r²SCAN+rVV10 gives a (110) slab of AlCuS2 in Pna21 (remark: may be polar) a surface energy of 0.84 J/m².
HSE06 hybrid DFT gives K6MnS12Sb5 in C2 a computed band gap with spin-orbit coupling of 1.02 eV.